| formula | case | functional | remark | equilibrium defect charge state across the full band gap of In0.5Ga0.5As [e] |
|---|---|---|---|---|
| an As vacancy with added H near the interface of Al2O3 on As-terminated In0.5Ga0.5As(001) | 1.1 Å into the In0.5Ga0.5As from interface 1, the upper As-terminated (001) face of In0.5Ga0.5As against Al2O3 | HISS | one site in one model; shallow levels aren't counted | 2 |